DFT results

r2SCAN run on WMgO4 (P2/c) finished: C44 = 41.8 GPa, C55 = 42.4 GPa, C66 = 62.7 GPa, C15 = 1.1 GPa, C25 = 0.8 GPa, C35 = 17.5 GPa
r2SCAN run on CrFeTlS3 (P2_1/m) finished: μ_0M_s = 0.092 T, spin polarisation P(EF) = -100 %
r²SCAN+rVV10 run on Zn2SnSe4 (I-42m) finished: nearest-neighbour Zn–Se distance = 2.45 Å, nearest-neighbour Sn–Se distance = 2.55 Å
r²SCAN+rVV10 run on HfSc3Sb4 (Cmmm) finished: electron occupation of the 3d subshell per scandium atom = 1.9, scandium 3d band centre (filled states only, Fermi level at zero) = -2.60 eV, electron occupation of the 5d subshell per hafnium atom = 3.0, electron occupation of the 5s subshell per antimony atom = 1.6, antimony 5s band centre (filled states only, Fermi level at zero) = -9.94 eV, electron occupation of the 5p subshell per antimony atom = 3.9
r2SCAN run on GaHf4C2P (P-6m2) finished: interband ε2 at 3 eV = 13, interband ε2 at 5 eV = 9.1
r2SCAN run on BiPd2Sb (Pbcm) finished: reflectivity for light of wavelength 450 nm = 59 %, reflectivity for light of wavelength 550 nm = 67 %, reflectivity for light of wavelength 633 nm = 74 %, reflectivity for light of wavelength 650 nm = 75 %
r2SCAN run on GaFe4Sb12 (Im-3) finished: nearest-neighbour Fe–Sb distance = 2.58 Å, nearest-neighbour Ga–Sb distance = 3.43 Å
r2SCAN run on Sn6Ir4La (I-42m) finished: average volume per atom = 21.9 Å³ per atom
r2SCAN run on IrScLa (P4/nmm) finished: electron occupation of the 5d subshell per iridium atom = 8.1, iridium 5d band centre (filled states only, Fermi level at zero) = -2.78 eV
r2SCAN run on W2InNaO8 (P2/c) finished: G-modulus = 45.8 GPa, Young's modulus (Y) = 118 GPa, Poisson's ratio = 0.29, calculated density = 7.10 g/cm^3, bulk modulus = 92.0 GPa, universal anisotropy = 0.96 [expt.: density 7.01 g/cm³ (single crystal)]
r2SCAN run on Ga4Ir2Ca3 (C2/m) finished: interband ε2 at 3 eV = 7.9, interband ε2 at 5 eV = 6.0
r²SCAN+U run on PuSr2KO5 (Immm) finished: total magnetic moment per atom = 0.00 μ_B/atom
r²SCAN+rVV10 run on BiSn3 (Fm-3m) finished: electron occupation of the 5s subshell per tin atom = 1.7, tin 5s band centre (filled states only, Fermi level at zero) = -6.57 eV, electron occupation of the 5p subshell per tin atom = 2.3, tin 5p band centre (filled states only, Fermi level at zero) = -3.16 eV, electron occupation of the 6s subshell per bismuth atom = 1.9, bismuth 6s band centre (filled states only, Fermi level at zero) = -10.84 eV
r2SCAN run on Ru2MgSi (Cmcm) finished: mean atoms-in-molecules (AIM) charge on Mg = 1.59 e, mean atoms-in-molecules (AIM) charge on Ru = -1.18 e, mean atoms-in-molecules (AIM) charge on Si = 0.77 e
HSE06 run on Cu3P2S8 (P-3m1) finished: highest Cu on-site moment magnitude within atom-centered spheres = 0.48 Bohr magnetons, highest S on-site moment magnitude within atom-centered spheres = 0.15 Bohr magnetons
r2SCAN run on SrLa2YFe (P4/mmm) finished: average Bader volume per Sr atom = 28.1 Å^3, average Bader volume per La atom = 37.5 Å^3, average Bader volume per Y atom = 37.2 Å^3, average Bader volume per Fe atom = 36.0 Å^3
r2SCAN run on Al8La3Ca (P3m1) finished: average Bader volume per Ca atom = 14.5 Å^3, average Bader volume per La atom = 23.8 Å^3, average Bader volume per Al atom = 22.6 Å^3
HSE06 run on GdKGeS4 (P2_1) finished: calculated Eg = 3.42 eV
HSE06 run on NiCdLi2F6 (R3) finished: highest Ni on-site moment magnitude within atom-centered spheres = 1.76 Bohr magnetons
r²SCAN+rVV10 shifted to the HSE06 gap run on Bi2YLiCs2 (Ibam) finished: static index of refraction (electronic only) = 2.68, optical dielectric constant = 7.16, refractive index n (λ = 589 nm) = 3.38, double refraction at long wavelengths = 0.203, birefringence (λ = 589 nm) = 0.398, absorption threshold for vertical transitions at α = 1 μm⁻¹ = 1.91 eV
r2SCAN run on FeNbGe (Pnma) finished: orbital-resolved DOS at EF for Nb 4d (eV⁻¹ per Nb atom) = 0.65, orbital-resolved DOS at EF for Fe 3d (eV⁻¹ per Fe atom) = 0.58, orbital-resolved DOS at EF for Ge 4s (eV⁻¹ per Ge atom) = 0.010, orbital-resolved DOS at EF for Ge 4p (eV⁻¹ per Ge atom) = 0.095
r2SCAN run on Ga4Cu3Hf2 (Cmce) finished: interband ε2 at 0.5 eV = 69, interband ε2 at 0.75 eV = 60, interband ε2 at 1 eV = 46, interband ε2 at 1.25 eV = 30, interband ε2 at 1.5 eV = 23, interband ε2 at 2 eV = 20
r2SCAN run on ordered SnAs0.2P0.8 (Immm) finished: ΔEf = -0.01 eV/atom
r²SCAN+rVV10 run on In2BiS4 (P4/nnc) finished: electron effective mass m* = 0.54 m₀
r²SCAN shifted to the HSE06 gap run on Rb2ZrI6O18 (R-3) finished: static index of refraction (electronic only) = 1.95, optical dielectric constant = 3.80, refractive index n (λ = 589 nm) = 2.00, double refraction at long wavelengths = 0.083, birefringence (λ = 589 nm) = 0.087, Abbe value = 26
r2SCAN run on Co5Sc12Sb (Immm) finished: average volume per atom = 19.5 Å³ per atom
r²SCAN+rVV10 shifted to the HSE06 gap run on Ce2NaRb3Te6 (C2/m) finished: static index of refraction (electronic only) = 2.63, optical dielectric constant = 6.93, refractive index n (λ = 589 nm) = 2.65, double refraction at long wavelengths = 0.303, birefringence (λ = 589 nm) = 0.082, absorption threshold for vertical transitions at α = 1 μm⁻¹ = 1.56 eV
r²SCAN+rVV10 run on Pr(NH2SO3)3·2H2O (P-1) finished: C44 = 16.4 GPa, C55 = 20.9 GPa, C66 = 10.9 GPa, C14 = -5.6 GPa, C15 = 3.8 GPa, C16 = -2.5 GPa
r2SCAN run on Ag7Pt3 (C2/m) finished: NN Pt–Pt separation = 2.81 Å, nearest-neighbour Pt–Ag distance = 2.83 Å, NN Ag–Ag separation = 2.85 Å
r2SCAN run on Ni9NbSc2 (P4/mmm) (remark: metallic, and in good metals electrons carry most of the heat) finished: bulk-to-shear modulus ratio = 2.03, speed of sound (longitudinal) = 6.11 km s⁻¹, transverse sound velocity = 3.33 km s⁻¹, mean acoustic wave velocity = 3.71 km s⁻¹, θ_Debye = 480 K, κL,min = 1.3 W/mK
r2SCAN run on Mg2Ru2SnGe (P4mm) (remark: metallic, and in good metals electrons carry most of the heat) finished: bulk-to-shear modulus ratio = 1.99, speed of sound (longitudinal) = 4.68 km s⁻¹, transverse sound velocity = 2.57 km s⁻¹, mean acoustic wave velocity = 2.86 km s⁻¹, θ_Debye = 321 K, κL,min = 0.78 W/mK
r2SCAN run on AlRuCoSc (F-43m) finished: interband ε2 at 0.5 eV = 58, interband ε2 at 0.75 eV = 39, interband ε2 at 1 eV = 23, interband ε2 at 1.25 eV = 35, interband ε2 at 1.5 eV = 35, interband ε2 at 2 eV = 11